Computed values

HfSn$_{2}$SSe$_{5}$ [P3m1], +0.75% uniaxial strain along [1-100] | B1WC | calculated band gap 1.4 eV
MnFe$_{6}$Pd [Pmm2] | PBEsol+DMFT | calculated band gap 0.0 eV
TaZnAl$_{2}$ [I4/mmm] | HSE06 hybrid DFT | calculated band gap 0.0 eV
Ti2SiGeO8 [I-4m2], on the lattice of Hf2SiGeO8 | TASK | calculated band gap 2.9 eV
PbSnSTe [R3m] | TM | calculated band gap 0.2 eV
BiAs$_{7}$S$_{12}$ [Pm], -1.6% biaxial strain in the (010) plane | B3PW91 | calculated band gap 2.0 eV
C$_{6}$H$_{8}$I$_{4}$Hg$_{2}$N$_{2}$ [P$\bar{1}$], at 2 GPa | HSE12 | calculated band gap 3.1 eV
PdSiSe3 [C2/m], +2% uniaxial strain along [100], other dimensions held | GW (G0W0@r²SCAN) | calculated band gap 2.1 eV
Sr$_{2}$ZnPBi [Cmc2$_{1}$], at 4 GPa | HSE12 | calculated band gap 0.6 eV
RbLiWO4 [P31c] | r2SCAN meta-GGA | calculated band gap 5.3 eV
Sc$_{2}$GeCl$_{2}$ [R$\bar{3}$m], on the lattice of Y2GeCl2 | r²SCAN+D3(BJ) | calculated band gap 0.6 eV
Mg$_{3}$PN$_{3}$ [P6$_{3}$/mmc], at 1.5 GPa | r2SCAN meta-GGA | calculated band gap 0.0 eV